Simulation summary

DFT (r2SCAN) run on BaSnN2 (R-3m), (11-23) surface (remark: may be polar) finished: E_surf = 0.2 J m-2
DFT (r2SCAN) run on YBiSc2(BO3)4 (P1), (010) surface finished: E_surf = 0.8 J m-2
DFT (r2SCAN) run on ZrCo2Si2 (P4/nmm), (001) surface, treated as non-magnetic finished: E_surf = 2.5 J m-2
DFT (r2SCAN) run on Ag8CdAl6TcF32 (P-1), (02-1) surface finished: E_surf = 0.5 J m-2